| compound | symmetry | case | method | remark | result |
|---|---|---|---|---|---|
| non-crystalline In–Ga–Zn oxide with [In]:[Ga]:[Zn] = 10:1:1 | - | O atom (of a hydroxyl; neighbours In at 2.12 Å (which has 6 O), In at 2.20 Å (5 O); H at 0.968 Å; 0.97 Å from the defect) at an O vacancy holding two H (charge +2; as one H on metal and a hydroxyl; the missing O was bonded to 3 In; nearest metals In at 1.8 Å, In at 2.3 Å, In at 2.3 Å, In at 3.2 Å and In at 3.6 Å) | HSE06 on r2SCAN geometries | such values missed their lab check; a learned potential made the glass | C_Q(¹⁷O) -6.87 MHz; EFG asymmetry parameter η 0.68 |
| β-phase Si₃N₄(0001) with surface group densities of 6.0 nm⁻² (NH₂) and 6.0 nm⁻² (NH) | - | reaction N-H* + Sn(NMe2)4 → N-Sn(NMe2)3* + HNMe2 (first ligand exchange), lateral cell area of 1.50 nm² | ωB97M-V//r2SCAN+rVV10 | r2SCAN+rVV10 missed its lab check on barriers; a higher saddle may lie on the way | activation energy from the adsorbed state 1.19 eV; TS energy vs. separated reactants 0.25 eV; Eb,rev referenced to the adsorbed products 0.61 eV |
| amorphous HfO₂ surface bearing 6.7 OH groups per nm² | - | reaction O-H* + Hf(MeCp)2Me(OMe) → O-Hf(MeCp)2Me* + MeOH (Hf(MeCp)2Me(OMe) = methoxo(methyl)bis(methylcyclopentadienyl)hafnium) at a full inhibitor layer of aniline (bound by aniline + OH* → C6H6N* + H2O; 4.2 per nm²), slab cell with a surface area of 1.19 nm² | ωB97M-V//r2SCAN+rVV10 | not checked against measurements; a surface atom is drawn up, over an unknown barrier; from a constrained structure, not a true saddle; one patch of a glass that a learned potential made | apparent activation energy relative to the separated reactants 3.01 eV; activation barrier from the adsorbed state 3.95 eV; transition-state energy difference between the inhibited and uninhibited surfaces (inhibited − uninhibited, each at its best site) 3.76 eV |
| diamond (C) | - | substitutional Ti, most stable geometry for each charge state | HSE | - | relaxation volume in charge state -1 with the Fermi level at the valence band maximum 12.4 Å³; ΔV_rel (q = -1, EF = EC) 11.5 Å³; biaxial strain coefficient of the defect formation energy ((001) plane, tensile positive), lowest value over all orientations, charge state -1, Fermi energy at the valence-band edge -673 meV/%; max. slope of formation energy vs. (001) biaxial tensile strain across orientational variants of the defect, q = -1, EF = VBM -577 meV/%; strain sensitivity of the defect formation energy under [110] uniaxial tensile stress, signed minimum over orientations (q = -1, Fermi level at VBM) -333 meV/%; max. dE_f/dε over orientations (uniaxial stress ∥ [110], tensile ε > 0, q = -1, EF = E_VBM) -286 meV/% |
| 2H-WSe₂ (P63/mmc) doped on the W site to Ta/(Ta + W) = 12.5% (2.0×10²¹ cm⁻³) | - | layered bulk crystal, periodic neutral dopants, pristine r2SCAN+rVV10 cell, no SOC | LAK on r2SCAN+rVV10 geometries | not checked against measurements | energy shift of the top of the valence band on doping, with the cores of the host atoms lined up 0.204 eV; unfolded spectral weight of the valence band maximum 93 %; Ta contribution to the valence band maximum 10 %; exchange splitting of the valence band maximum (minority minus majority spin) 0.048 eV; ΔE_CBM (doped minus undoped, host cores aligned) 0.101 eV; spectral weight PKm(k) of the conduction band edge state 94 % |
| third transition state in the aqueous oxidation of the Ge-Si bond of Ge(GeH3)(SiH3)(OH)-SiH3 (a cluster model of SiGe) by H2O2 | - | 3 further explicit waters, etchant at 1 mol/L, multistep oxidation; at this point: Ge-O forms and O-O breaks | B3LYP-D4/C-PCM | - | distance between the central Ge and the leaving Si 4.958 Å; magnitude of the imaginary vibrational frequency 294 cm-1; forming Ge–O bond distance 2.705 Å; angle θ between the incipient bond and the bond to the leaving group (LG) 19 degrees |
| amorphous SiO2 with 4.1 OH per nm² | - | reaction [C11H19O2]* + Hf(NMe2)4 → NMe2* + [C11H19O2]Hf(NMe2)3* (Hf(NMe2)4 = tetrakis(dimethylamido)hafnium) at a full inhibitor layer of 2,2,6,6-tetramethyl-3,5-heptanedione (enol) (bound by Hthd + OH* → C11H19O2* + H2O; 1.4 per nm²), less one molecule per cell,, 1.45 nm² cell | rev-vdW-DF2//r2SCAN+rVV10 | not checked against measurements; one patch of a glass that a learned potential made; the slab has a lower form | ΔE_rxn (separated reactants → adsorbed products) 1.11 eV |
| normal O site near the interface of an amorphous Al₂O₃ film on amorphous InGaZn₄O₇ | - | 6.7 Å into the amorphous InGaZn4O7 from interface 2, total charge +1, reaction: O-H → H on another O, sought towards the channel's middle | r2SCAN + harmonic transition-state theory | one path at one site in one model; only H's modes are counted; no tunnelling; not checked against measurements | forward-rate isotope ratio, H over D, at T = 125 °C 3.1; forward-rate isotope ratio, H over D, at T = 400 °C 2.1 |
| interstitial N in a stack of amorphous HfO2 between TiN(111) electrodes with 5.2 more O per nm² | - | 1.6 Å from the electrode's outer plane at interface 1, 8.6×10¹³ per cm² | HSE | one site in one model; the defect moves or rebonds away from this site; run without spin | Bader electrons gained by the electrode from the defect -0.43; atoms-in-molecules (AIM) net charge on the nitrogen atom -1.82 e |
| gaseous SiCl2(OH)(CH2CH2CH3) | - | - | ωB97X-D3(BJ) | - | dipole moment 1.00 D |
| bare α-Al2O3(0001) | - | Cl atom (in CH3Cl2Si; bonded to Si, and to Al of the surface) of reacted SiMeCl3 (split into CH3Cl2Si (on Al and O) and Cl (on Al)), coverage 0.73 per nm² | r2SCAN on r2SCAN+rVV10 geometries | other products may be lower | Bader atomic charge q(Cl) in the electronic ground state -0.77 e; Bader atomic charge q(Cl) in the core-hole final state, hole charge counted -0.02 e; change in adsorbate Bader electron population from the ground state to the core-hole state (overestimates electron transfer) 0.15 |
| cation-codoped polar orthorhombic Hf₀.₅Zr₀.₅O₂ containing Y (3.12% of cation sites) and Ta (3.12% of cation sites) | - | fully relaxed, one Hf₁₅Zr₁₅YTaO₆₄ SQS, uniform switching through the tetragonal P4_2/nmc structure | r2SCAN+rVV10 | this method missed its lab check; real films switch at far lower fields | forward intrinsic coercive field (maximum-slope estimate from the switching path) 13.9 MV/cm; intrinsic switching field from the maximum slope of the energy path, backward 13.9 MV/cm |
| zinc-blende BP | F-43m | As on B's site, charge +1, 1 unpaired electron, no free-carrier scattering, 1e20 defects/cm³ | HSE06 (partly with r2SCAN force constants) + T-matrix and Boltzmann transport | the same calculation in r2SCAN missed its lab check on dopants that give free carriers; leaves out scattering by the defect's spin or reorientation; from a small supercell, whose images affect the defect strongly | average defect scattering rate of 1.5 THz phonons from mass contrast alone 0.16 ns⁻¹; average defect scattering rate of 2 THz phonons from mass contrast alone 0.57 ns⁻¹; average defect scattering rate of 3 THz phonons from mass contrast alone 4.2 ns⁻¹; average defect scattering rate of 4 THz phonons from mass contrast alone 26 ns⁻¹; average defect scattering rate of 6 THz phonons from mass contrast alone 250 ns⁻¹; average defect scattering rate of 8 THz phonons from mass contrast alone 84 ns⁻¹ |
| NiSi₂ | - | type A step (close-packed edge, {100}-type riser) between (111) terraces, fluorite structure, unreconstructed, Si-Ni-Si trilayer-terminated terraces, single-layer step, vicinal (223) surface, terrace width 15.4 Å, most stable edge termination in PBEsol at mid-range chemical potentials, lowest-coordinated atom 5-fold Si, stoichiometric | GGA-PBEsol | - | relaxation-induced lowering of the step energy E_step per repeat unit along the edge 248 meV; total coordination deficit per step period relative to the terraces (r_cut = 2.80 Å) 2.67; repeat distance along the step 3.81 Å; height of the surface step 3.11 Å |
| adsorbed H₂S on bare Ta(110) | - | coverage 0.81 × 10¹⁴ cm⁻², molecular state | RPBE | at best metastable, as a reacted form is lower in r2SCAN+rVV10 | shortest S(adsorbate)-Ta(surface) bond length 2.56 Å |
| an O vacancy near the interface of SiO2 on Si(001) | - | 5.4 Å into the amorphous SiO2 from interface 2, at a site bonded to 2 Si | HISS | one site in one model; shallow levels aren't counted | stable charge state throughout the Si band gap 0.00 e |